{"formula": "ClV⁺ in 3C-SiC", "xc": "PBE", "zero-phonon line [eV]": 1.050, "Huang–Rhys parameter S": 2.55, "Stark dipole Δμz [D]": -1.61}